formula  space group  theory  bulk modulus [GPa]
tetragonal AgZn3  P-4m2  DFT-r2SCAN  101